Task: estimate the HSEsol result for a (100)-oriented slab of Fe3 Ir8 (film thickness ~8 Å, {510}-oriented with respect to the parent cubic axes, Pt in place of the outermost Ir) (remark: doubtful).
Answer: vacuum work function 5.1 eV

Q: What does r2SCAN+D3(BJ) give for an atomically thin sheet of monoclinic Se10 Sn3 Zr2 (C2/m, no. 12) (1 ML)?
A: The CBM depth below vacuum is 5.3 eV.